Simulation summary

PtZrSe2Te2 in No. 156 was studied in HSE06, where its electronic DOS in a window of about ±0.4 eV centered on the Fermi energy equals 0.245 states/eV per atom. Within mBEEF, PtCo2 in No. 62 is found to have an electronic DOS in a window of about ±0.4 eV centered on the Fermi energy of 0.807 states/eV per atom, a DOS spin polarization near EF of -68.04 % and a highest spin magnetic moment among all atomic sites of 2.066 μB. Within SG4, Zn2Pt7Ca3 in No. 12 is found to have an electronic DOS in a window of about ±0.4 eV centered on the Fermi energy of 0.517 states/eV per atom. W2Ir2ZrHf in No. 44 was studied in HSE06, where its electronic DOS in a window of about ±0.4 eV centered on the Fermi energy equals 0.605 states/eV per atom, its Hill-averaged shear modulus GH equals 105.0 GPa, its isotropic Young's modulus in the Voigt–Reuss–Hill (VRH) scheme equals 276.8 GPa, its highest Gamma-point phonon wavenumber of the calculated cell equals 250.5 1/cm, its ν_VRH equals 0.319 and its longitudinal wave velocity of the polycrystalline aggregate equals 4.919 km s⁻¹. An iron dopant on a molybdenum site (Fe_{Mo}) in AlCoMoTi in No. 216 (on 1 of 8 sublattice sites) was studied in PBEsol, where its electronic DOS in a window of about ±0.4 eV centered on the Fermi energy equals 1.192 states/eV per atom, its DOS spin polarization near EF equals -2.10 %, its cell spin magnetic moment equals 20.89 μB and its highest spin magnetic moment among all atomic sites equals 2.114 μB. A carbon dopant on a phosphorus site (C_{P}) in Rh4SiP in No. 166 (on 1 of 4 sublattice sites) was studied in PBEsol, where its electronic DOS in a window of about ±0.4 eV centered on the Fermi energy equals 0.532 states/eV per atom. Au2SbF8 in No. 12 was studied in r2SCAN+D3(BJ), where its electronic DOS in a window of about ±0.4 eV centered on the Fermi energy equals 0.066 states/eV per atom. Within PBEsol, a platinum dopant on a gold site (Pt_{Au}) (14-fold site) in Au3Y2Ca in No. 123 (on 1 of 12 sublattice sites) is found to have an electronic DOS in a window of about ±0.4 eV centered on the Fermi energy of 0.592 states/eV per atom.